Compound & Space group & System & Theory & Remark & Result \\
\hline
LiNbO3-type ZnTiO3 & R3c & copper substituting for zinc (Cu_Zn), 1/8 substitution & DFT-r2SCAN & - & substitutional energy 2.2 eV \\
TiSnS3Se & - & nanosheet & HISS & doubtful & CBM depth below vacuum 6.3 eV \\